| Compound | Space group | Case | Functional | Calculated smallest direct gap [eV] |
|---|---|---|---|---|
| C6H11AuCl2S3 | No. 19 | +2% [001] uniaxial strain, lateral dimensions fixed | DD-RSH-CAM | 6.450 |